First-principles data

Crystal	Symmetry	Case	observed	Functional	Result
Hf5ON4	I4/m	(110) surface	-	r2SCAN	surface energy 2.0 J/m2
orthorhombic CoTe8Zn7	Pmm2	-	-	r2SCAN+rVV10	largest atomic moment 2.28 μB; magnetisation 0.00 T; lead of parallel spins over the best other order -79 meV per magnetic atom
monoclinic AgO4PtRh	P2/m	-	-	r2SCAN	magnetic moment 0.0 μB/atom
Nd2BiO2	P-3m1	-	-	r2SCAN+rVV10	density 8.11 g/cm³; energy above competing phases 113 meV/atom; states at Fermi level 0.29 per eV per atom
In4S3	Pnma	temperature: 900, bands: hse06, carriers: holes, doping: 19	-	r2SCAN's bands fitted to HSE06's (with spin-orbit coupling)	band gap of the bands used, in HSE06 with spin-orbit coupling 1.75 eV
2H-CuAlO2	P63/mmc	temperature: 300	CuAlO2 (delafossite, R-3m): thermal conductivity = 3.5 W/(m K) (298 K, bulk material)	HSE06	lattice thermal conductivity in its best direction at 300 K by the Boltzmann equation in HSE06 81.03 W/(m K); mean lattice thermal conductivity with one isotope of each element at 300 K by the Boltzmann equation in HSE06 62.78 W/(m K); share of the heat-carrying phonons' scattering that is by four-phonon collisions at 300 K by the Boltzmann equation in HSE06 6.1 %; free path beyond which half of the heat is carried at 300 K by the Boltzmann equation in HSE06 77.5 nm; lattice thermal conductivity along a at 300 K by the Boltzmann equation in HSE06 51.57 W/(m K); lattice thermal conductivity along b at 300 K by the Boltzmann equation in HSE06 51.57 W/(m K)
La3Au3Bi4	I-43d	-	-	HSE06	volume 28 Å³/atom
rhombohedral P5Si2Ta2	R3m	-	-	r2SCAN+rVV10	density 5.76 g/cm³; energy above competing phases 59 meV/atom; cohesive energy 5.40 eV/atom; states at Fermi level 0.36 per eV per atom
hexagonal AgSi3Y2	P-6m2	spin-orbit: if heavy	-	r2SCAN	logarithmic mean energy of the phonons that couple in r2SCAN, with any correction for spin-orbit coupling 20.0 meV; London penetration depth without defects in r2SCAN, with any correction for spin-orbit coupling 51 nm; coherence length without defects in r2SCAN, with any correction for spin-orbit coupling 275 nm; spread of the superconducting gap over the Fermi surface in r2SCAN, with any correction for spin-orbit coupling 61 %; product of λ and the phonons' mean square energy in r2SCAN, with any correction for spin-orbit coupling 361 meV²
rhombohedral KNbS2	R3m	-	-	r2SCAN+rVV10	calculated band gap 1.0 eV
orthorhombic ordered Ge0.5Si0.5O2	C2221	-	-	HSE06	calculated least direct gap 6.43 eV
Sc(C2H3O3N2)(OH)F	P-1	-	-	HSE06	calculated band gap 5.4 eV
Be2SiO4	I-42d	-	Be2SiO4 (phenacite, R-3): linear thermal expansion coefficient = 6.36 10⁻⁶/K (298 to 1273 K)	r2SCAN	share of the positive part of the expansion at 300 K that modes with a negative Grüneisen parameter cancel, by r2SCAN 1 %; mean linear thermal expansion at 300 K in the full quasi-harmonic approximation by r2SCAN 3.9 10⁻⁶/K
S4Sc2Zn thiospinel	-	temperature: 300, mass of: Zn, mass: 24.3	-	Boltzmann equation in the hybrid HSE06, with Zn's mass set to 24.3	share of the lattice thermal conductivity that is tunnelling between modes at 300 K by the Boltzmann equation in HSE06, with one element's mass changed 3.78 %; share of the heat-carrying phonons' scattering that is by four-phonon collisions at 300 K by the Boltzmann equation in HSE06, with one element's mass changed 5.7 %; free path beyond which half of the heat is carried at 300 K by the Boltzmann equation in HSE06, with one element's mass changed 105.6 nm; lattice thermal conductivity along a at 300 K by the Boltzmann equation in HSE06, with one element's mass changed 10.43 W/(m K); lattice thermal conductivity along b at 300 K by the Boltzmann equation in HSE06, with one element's mass changed 10.43 W/(m K); lattice thermal conductivity along c at 300 K by the Boltzmann equation in HSE06, with one element's mass changed 10.43 W/(m K)
monoclinic NbO6TiV	Pc	-	-	HSE06, on the structure from r2SCAN	electronic permittivity 5.68
orthorhombic Ga3Ir2	Pbcn	-	-	r2SCAN	formation energy -0.4 eV/atom
tetragonal AgInSiTe4	I-4	-	-	r2SCAN	volume 33 Å³/atom
tetragonal CsLuO4	I41/a	-	-	r2SCANh	electronic permittivity 2.71; lowest optical vibration at Γ -12 cm⁻¹; highest vibration at Γ, with the longitudinal shift 869 cm⁻¹
TlInF6	P1	-	-	r2SCAN	shear modulus 29 GPa; Young's modulus 71 GPa
rhombohedral As2GaGeK	R3m	-	-	r2SCAN+rVV10	volume 25 Å³/atom
cubic AsBiO3	P213	-	-	G₀W₀@r2SCAN (with r2SCAN's spin-orbit coupling added)	calculated least direct gap by G0W0 with spin-orbit coupling 4.46 eV; calculated excess of the least direct gap over the band gap by G0W0 with spin-orbit coupling 0.00 eV
rhombohedral CoGa4	R-3m	-	-	r2SCAN	shear modulus 44 GPa; Young's modulus 111 GPa
trigonal Cd2NaTe4Y	P-3m1	-	-	r2SCAN+rVV10	bulk modulus 35 GPa
YTaRu4SnGe	P4/mmm	-	-	HSE06	calculated band gap 0.4 eV